PET-MAD-S 1.6 (machine-learned potential) gives Mo2ZrCN2 (#156) an elastic constant C44 of 59.33 GPa, a Poisson's ratio (Hill average) of 0.381, a longitudinal speed of sound in a polycrystal of 6.563 km/s, a transverse speed of sound in a polycrystal of 2.875 km/s and an elastic Debye temperature of 435.1 K. DFT-HSE06 predicts that Sr2Zn2BiSbF2 (#99) (remark: doubtful: the cell is unstable against strain in DFT) has an elastic constant C44 of 8.67 GPa, a Poisson's ratio (Hill average) of 0.343, a longitudinal speed of sound in a polycrystal of 3.320 km/s, a transverse speed of sound in a polycrystal of 1.625 km/s and an elastic Debye temperature of 192.2 K. DFT-PBEsol gives Li2TlBiO4 (#121) an elastic constant C44 of 18.16 GPa. PET-OMat-S (machine-learned potential) gives Ca2PCl (#166) an elastic constant C44 of 15.28 GPa, a Poisson's ratio (Hill average) of 0.255, a longitudinal speed of sound in a polycrystal of 5.072 km/s, a transverse speed of sound in a polycrystal of 2.908 km/s and an elastic Debye temperature of 325.2 K. MACE-MPA-0 (machine-learned potential) predicts that BiInS3 (#148) has an elastic constant C44 of 19.35 GPa, a highest zone-centre vibration of the computed cell of 285.7 cm⁻¹, a Poisson's ratio (Hill average) of 0.373, a longitudinal speed of sound in a polycrystal of 3.946 km/s, a transverse speed of sound in a polycrystal of 1.776 km/s and an elastic Debye temperature of 203.4 K. DFT-PBEsol gives GaAl4As2Bi3 (#119) an elastic constant C44 of 31.61 GPa, a Poisson's ratio (Hill average) of 0.284, a longitudinal speed of sound in a polycrystal of 3.895 km/s, a transverse speed of sound in a polycrystal of 2.140 km/s and an elastic Debye temperature of 233.7 K. PET-MAD-S 1.6 (machine-learned potential) gives MgAu2ZnSn (P3m1) an elastic constant C44 of 7.53 GPa, a Poisson's ratio (Hill average) of 0.396, a longitudinal speed of sound in a polycrystal of 3.055 km/s, a transverse speed of sound in a polycrystal of 1.267 km/s and an elastic Debye temperature of 157.6 K. MACE-MPA-0 (machine-learned potential) gives Cu5S4Te (#160) an elastic constant C44 of 15.74 GPa, a Poisson's ratio (Hill average) of 0.380, a longitudinal speed of sound in a polycrystal of 4.300 km/s, a transverse speed of sound in a polycrystal of 1.890 km/s and an elastic Debye temperature of 236.8 K. PET-OMAD-S (machine-learned potential) predicts that Ba2AsI (#166) has an elastic constant C44 of 15.00 GPa, a Poisson's ratio (Hill average) of 0.275, a longitudinal speed of sound in a polycrystal of 2.878 km/s, a transverse speed of sound in a polycrystal of 1.604 km/s and an elastic Debye temperature of 154.9 K. PET-OMAD-S (machine-learned potential) predicts that SrRhAl4Si2 (P4/mmm) has an elastic constant C44 of 60.64 GPa, a Poisson's ratio (Hill average) of 0.252, a longitudinal speed of sound in a polycrystal of 6.064 km/s, a transverse speed of sound in a polycrystal of 3.492 km/s and an elastic Debye temperature of 439.3 K. HSEsol gives MnCu2Ga (Fm-3m) an elastic constant C44 of 100.4 GPa, a largest spin moment on one atom of 4.230 μB and a Poisson's ratio (Hill average) of 0.337. DFT-r2SCAN gives TaRuPt4 (#216) an elastic constant C44 of 132.8 GPa, a largest spin moment on one atom of 1.752 μB, a Poisson's ratio (Hill average) of 0.303, a longitudinal speed of sound in a polycrystal of 4.740 km/s, a transverse speed of sound in a polycrystal of 2.518 km/s and an elastic Debye temperature of 331.6 K. SevenNet-l3i5 (machine-learned potential) gives LaAuZn2Sn (#107) an elastic constant C44 of 11.93 GPa, a Poisson's ratio (Hill average) of 0.405, a longitudinal speed of sound in a polycrystal of 3.126 km/s, a transverse speed of sound in a polycrystal of 1.248 km/s and an elastic Debye temperature of 148.5 K. MACE-MPA-0 (machine-learned potential) gives YTaN2 (#194) an elastic constant C44 of 146.1 GPa, a Poisson's ratio (Hill average) of 0.259, a longitudinal speed of sound in a polycrystal of 6.769 km/s, a transverse speed of sound in a polycrystal of 3.858 km/s and an elastic Debye temperature of 557.7 K. PET-OMat-S (machine-learned potential) predicts that SrMgPdSi2 (#119) has an elastic constant C44 of 56.83 GPa, a Poisson's ratio (Hill average) of 0.237, a longitudinal speed of sound in a polycrystal of 5.377 km/s, a transverse speed of sound in a polycrystal of 3.157 km/s and an elastic Debye temperature of 383.6 K. GFN1-xTB (tight binding) predicts that Ti3N (R-3c) has an elastic constant C44 of 68.73 GPa, a Poisson's ratio (Hill average) of 0.339, a longitudinal speed of sound in a polycrystal of 7.564 km/s, a transverse speed of sound in a polycrystal of 3.737 km/s and an elastic Debye temperature of 522.0 K.